Simulation summary

cubic CaF2, P atom occupying a F lattice site (P_F)
functional: r²SCAN
nearest-neighbour distance dNN of P (neighbour: Ca), charge -2: 2.52 Å
off-center distance of the P dopant, charge state -2: 0.70 Å